| Formula | Space group | Case | Method | Remark | Result |
|---|---|---|---|---|---|
| Pt4CoNi | P4/nmm, No. 129 | - | optB88-vdW+SOC | - | density of states within about 0.4 eV of the Fermi energy 1.281 states/eV per atom; maximum local spin moment 1.856 μB; largest orbital moment magnitude on any atom 0.058 μB |
| Mo2NiPt | P2/m, No. 10 | superlattice, 2/2 stacking | PBEsol | - | density of states within about 0.4 eV of the Fermi energy 0.768 states/eV per atom; Hill-averaged shear modulus G_H 113.7 GPa; Young's modulus E in the Hill approximation 300.8 GPa; ν (Hill average) 0.323; longitudinal sound velocity v_l (polycrystalline) 5.713 km/s; isotropic aggregate V_S 2.922 km/s |
| ZrTiSi4 | Amm2 | 1 + 1 superlattice | r2SCAN | - | density of states within about 0.4 eV of the Fermi energy 0.257 states/eV per atom |
| D0a TiCu3 | - | - | LDA | - | density of states within about 0.4 eV of the Fermi energy 0.595 states/eV per atom |
| HfZrNi2Au2Al2 | P-3m1, No. 164 | superlattice, 2/2 stacking | r2SCAN | - | density of states within about 0.4 eV of the Fermi energy 0.435 states/eV per atom |
| YLuBiO2 | Cmmm, No. 65 | superlattice, 1/1 stacking | LAK | - | density of states within about 0.4 eV of the Fermi energy 0.113 states/eV per atom |
| Sc6Ru4FeCo | Pmmm | 1 + 1 superlattice | PBEsol | - | density of states within about 0.4 eV of the Fermi energy 0.885 states/eV per atom; DOS spin polarization near E_F -25.71 %; maximum local spin moment 1.872 μB |
| TiMo | Pmmm, No. 47 | superlattice, 1/1 stacking | vdW-DF3-opt1 | - | density of states within about 0.4 eV of the Fermi energy 1.210 states/eV per atom |
| Ir4Rh | I4/m, No. 87 | - | WC | - | density of states within about 0.4 eV of the Fermi energy 1.039 states/eV per atom |
| Mn2VSi | F-43m, No. 216 | - | PBEsol | doubtful | density of states within about 0.4 eV of the Fermi energy 1.352 states/eV per atom; DOS spin polarization near E_F 29.79 %; maximum local spin moment 1.600 μB |
| HfZrAg2Sn4 | P4mm, No. 99 | - | MVS | - | density of states within about 0.4 eV of the Fermi energy 0.402 states/eV per atom |
| AuIn2Sn2Sb | P2/m | 1 + 1 superlattice | PBEsol | - | density of states within about 0.4 eV of the Fermi energy 0.411 states/eV per atom |
| Nb2CoIrNi8 | P-4m2, No. 115 | superlattice, 1/1 stacking | r2SCAN | - | density of states within about 0.4 eV of the Fermi energy 0.758 states/eV per atom; DOS spin polarization near E_F -23.74 %; maximum local spin moment 1.851 μB |
| NbMoW6 | Pmmn, No. 59 | superlattice, 2/2 stacking | MS0 | - | density of states within about 0.4 eV of the Fermi energy 0.451 states/eV per atom |
| LaIrPdSb2 | P4/nmm | - | WC | - | density of states within about 0.4 eV of the Fermi energy 0.445 states/eV per atom |
| Nb2Ta2AlGa | P-3m1, No. 164 | superlattice, 2/2 stacking | vdW-DF-cx | - | density of states within about 0.4 eV of the Fermi energy 0.730 states/eV per atom |
| NbGa | I41/amd, No. 141 | - | r2SCAN | - | density of states within about 0.4 eV of the Fermi energy 0.320 states/eV per atom |
| rock-salt ZrN | Fm-3m | - | HSE03 | - | density of states within about 0.4 eV of the Fermi energy 0.285 states/eV per atom |
| Co2Al2Ge | P-3m1, No. 164 | - | rSCAN | - | density of states within about 0.4 eV of the Fermi energy 0.590 states/eV per atom |
| TaMoCu3Ni3 | P3m1, No. 156 | superlattice, 2/2 stacking | MS-B86bl | - | density of states within about 0.4 eV of the Fermi energy 0.961 states/eV per atom |
| TaTiMn4B2 | Amm2 | 1 + 1 superlattice | r2SCAN | - | density of states within about 0.4 eV of the Fermi energy 0.702 states/eV per atom; DOS spin polarization near E_F 24.92 %; maximum local spin moment 1.270 μB |
| CoNiPdInSb | Pmm2, No. 25 | superlattice, 1/1 stacking | r2SCAN | - | density of states within about 0.4 eV of the Fermi energy 0.694 states/eV per atom; DOS spin polarization near E_F -22.01 %; maximum local spin moment 0.937 μB |
| YSiGe | P6/mmm, No. 191 | superlattice, 2/2 stacking | r2SCAN | - | density of states within about 0.4 eV of the Fermi energy 0.487 states/eV per atom |
| HfZrNi2Ge4 | P4mm, No. 99 | - | HSE12 | - | density of states within about 0.4 eV of the Fermi energy 0.368 states/eV per atom |
| Ta4V2FeRu | P4/mmm, No. 123 | superlattice, 2/2 stacking | PBEsol | - | density of states within about 0.4 eV of the Fermi energy 0.714 states/eV per atom; DOS spin polarization near E_F 5.11 %; maximum local spin moment 0.573 μB; MAE per unit volume (positive for easy-axis anisotropy) -0.442 MJ/m³; atomic orbital magnetic moment (most magnetic element) 0.024 μB |
| Au3GaTe4 | I-42m, No. 121 | - | HSE06 | - | density of states within about 0.4 eV of the Fermi energy 0.440 states/eV per atom |
| Cu3FeS4 | P-43m, No. 215 | - | PBEsol | - | density of states within about 0.4 eV of the Fermi energy 0.489 states/eV per atom; DOS spin polarization near E_F 63.21 %; maximum local spin moment 2.398 μB; spin-orbit-induced magnetic anisotropy energy (positive for an easy axis) 0.000 meV/atom; MAE per unit volume (positive for easy-axis anisotropy) 0.000 MJ/m³; atomic orbital magnetic moment (most magnetic element) 0.009 μB |
| Co6Al5Ge | Cmmm | - | r2SCAN | - | density of states within about 0.4 eV of the Fermi energy 0.405 states/eV per atom; DOS spin polarization near E_F 47.76 %; maximum local spin moment 0.522 μB |
| A15 Mo3Sn | Pm-3n | - | r2SCAN | - | density of states within about 0.4 eV of the Fermi energy 0.548 states/eV per atom |
| Ta2Pd5Ir5 | P2/c, No. 13 | superlattice, 2/2 stacking | HSE06 | - | density of states within about 0.4 eV of the Fermi energy 0.504 states/eV per atom |
| MoWB2O8 | P-4, No. 81 | superlattice, 1/1 stacking | rSCAN | - | density of states within about 0.4 eV of the Fermi energy 0.239 states/eV per atom; DOS spin polarization near E_F 79.35 %; maximum local spin moment 1.399 μB |
| LaYCo2Bi4 | P4/nmm, No. 129 | superlattice, 2/2 stacking | PBEsol | - | density of states within about 0.4 eV of the Fermi energy 0.651 states/eV per atom; DOS spin polarization near E_F -12.29 %; maximum local spin moment 0.894 μB |